Calculated properties

interstitially incorporated O close to where the SiO2 film meets the 4H-SiC(11-20) substrate, 7.4 Å into 4H-SiC from interface 2, bonded to 1 C + 2 Si at charge +2 and to 4 Si at charge -2; HISS (remark: one site in one model; one charge is only metastable; the same calculation in HSE06 missed its lab check); (+2/+1) charge transition level above the VBM of 4H-SiC -0.25 eV; (0/-1) charge transition level above the VBM of 4H-SiC 4.04 eV